α-Al2O3, iridium at the aluminum position (Ir_Al), total magnetization (μB): 2 for q = +2, 1 for q = +1
functional: DD-r²SCAN
remark: such values missed their lab check
vertical emission energy if radiative (electron capture at charge +2): 7.12 eV
vertical photoionization energy (electron release from charge +1): 9.27 eV
vertical emission energy if radiative (hole capture at charge +1): 0.88 eV
vertical photoionization energy (hole release from charge +2): 3.03 eV

alpha-quartz SiO2 (space group P3221), vacancy of O, net spin 1 μB at charge +1 and 0 μB at charge 0, in a metastable form at charge 0
functional: HSE06 hybrid DFT
remark: one charge is never the lowest (negative U); such energies were too low in their lab check
vertical emission energy if radiative (electron capture at charge +1): 1.34 eV
vertical photoionization energy (electron release from charge 0): 4.43 eV
vertical emission energy if radiative (hole capture at charge 0): 3.39 eV
vertical photoionization energy (hole release from charge +1): 6.48 eV

4H-SiC (space group P63mc), Ni on Si's site, on the hexagonal site of Si, net spin 2 μB at charge 0 and 3 μB at charge -1
functional: r2SCAN meta-GGA
remark: such energies were too low in their lab check
vertical emission energy if radiative (electron capture at charge 0): 1.58 eV
vertical photoionization energy (electron release from charge -1): 2.08 eV
vertical emission energy if radiative (hole capture at charge -1): 0.52 eV
vertical photoionization energy (hole release from charge 0): 1.03 eV

diamond cubic Si (space group Fd-3m), vacancy–germanium complex (V_Si–Ge_Si), total magnetization (μB): 1 for q = +1, 0 for q = 0
functional: HSE06 hybrid DFT
remark: the spin is unsure; a lower electronic state was found; such energies were too low in their lab check
vertical emission energy if radiative (electron capture at charge +1): 0.47 eV
vertical photoionization energy (hole release from charge +1): 0.67 eV

zinc-blende GeSi (space group F-43m), missing germanium atom (V_Ge), ordered-alloy cell, N↑ − N↓ equivalent to 1 μB with defect charge -1 and 2 μB with defect charge -2
functional: HSE06 hybrid DFT
remark: the same atoms are lower as another defect; the spin is unsure; such energies were too low in their lab check
vertical emission energy if radiative (electron capture at charge -1): 0.09 eV
vertical photoionization energy (electron release from charge -2): 0.45 eV
vertical emission energy if radiative (hole capture at charge -2): 0.64 eV
vertical photoionization energy (hole release from charge -1): 1.00 eV

monoclinic HfO2, tungsten at the hafnium position (W_Hf), total magnetization (μB): 1 for q = +1, 2 for q = 0
functional: DD-r²SCAN
remark: the host also self-traps holes; such values missed their lab check
vertical emission energy if radiative (hole capture at charge 0): 2.77 eV
vertical photoionization energy (hole release from charge +1): 4.82 eV

beta-Ga2O3, manganese at the gallium position (Mn_Ga), Ga site surrounded by 6 O atoms averaging 2.00 Å away, m_tot(q = +1) = 3 μB, m_tot(q = 0) = 4 μB
functional: HISS
remark: the host also self-traps holes; such values missed their lab check
vertical emission energy if radiative (hole capture at charge 0): 0.94 eV
vertical photoionization energy (hole release from charge +1): 3.77 eV

hexagonal GaN, vacancy–manganese complex (V_Ga–Mn_Ga), total magnetization (μB): 5 for q = 0, 4 for q = -1
functional: HISS
remark: the spin is unsure; such values missed their lab check
vertical emission energy if radiative (electron capture at charge 0): 1.47 eV
vertical photoionization energy (electron release from charge -1): 2.91 eV
vertical emission energy if radiative (hole capture at charge -1): 1.15 eV
vertical photoionization energy (hole release from charge 0): 2.59 eV

beta-Si3N4 (space group P63/m), interstitial Ir, net spin 1 μB at charge -2 and 0 μB at charge -3, in a metastable form at charge -2
functional: HISS
remark: one charge is never the lowest (negative U); such values missed their lab check
vertical emission energy if radiative (electron capture at charge -2): 0.73 eV
vertical photoionization energy (electron release from charge -3): 3.25 eV
vertical emission energy if radiative (hole capture at charge -3): 3.38 eV
vertical photoionization energy (hole release from charge -2): 5.90 eV

diamond-cubic Ge, substitutional silver (Ag_Ge), total magnetization (μB): 2 for q = -1, 1 for q = -2
functional: HSE06 hybrid DFT
remark: the spin is unsure; such energies were too low in their lab check
vertical emission energy if radiative (electron capture at charge -1): 0.18 eV
vertical photoionization energy (electron release from charge -2): 0.33 eV
vertical emission energy if radiative (hole capture at charge -2): 0.46 eV
vertical photoionization energy (hole release from charge -1): 0.62 eV

wurtzite AlN (space group P63mc), carbon at the nitrogen position (C_N), M_tot = 0 μ_B at q = +5, M_tot = 1 μ_B at q = +4, metastable state at q = +4
functional: DD-r²SCAN
remark: it has rearranged away from the named sites; an unsure charge correction; such values missed their lab check
vertical emission energy if radiative (electron capture at charge +5): 4.62 eV
vertical photoionization energy (hole release from charge +5): 2.03 eV

rutile O2Ti (space group P42/mnm), silver at the titanium position (Ag_Ti), M_tot = 1 μ_B at q = 0, M_tot = 0 μ_B at q = -1, metastable state at q = 0
functional: HSE06 hybrid DFT
remark: the spin is unsure; depends on the cell's size; such energies were too low in their lab check
vertical emission energy if radiative (electron capture at charge 0): 1.80 eV

zinc-blende AsGa (space group F-43m), arsenic-on-gallium antisite defect (As_Ga), total magnetization (μB): 0 for q = +2, 1 for q = +1
functional: HISS
remark: such values missed their lab check
vertical emission energy if radiative (electron capture at charge +2): 0.85 eV
vertical photoionization energy (electron release from charge +1): 1.21 eV
vertical emission energy if radiative (hole capture at charge +1): 0.51 eV
vertical photoionization energy (hole release from charge +2): 0.87 eV

GaInO4Zn (space group P2/m), nitrogen at the oxygen position (N_O), with an ordered cation distribution, O site with local environment 2 Ga + 2 Zn, mean neighbour distance 1.99 Å, net spin moment 2 μB when the charge is +1 and 1 μB when it is 0, in a metastable geometry when it is 0
functional: HISS
remark: one charge is never the lowest (negative U); such values missed their lab check
vertical emission energy if radiative (electron capture at charge +1): 1.67 eV
vertical photoionization energy (electron release from charge 0): 3.71 eV
vertical emission energy if radiative (hole capture at charge 0): 0.33 eV
vertical photoionization energy (hole release from charge +1): 2.38 eV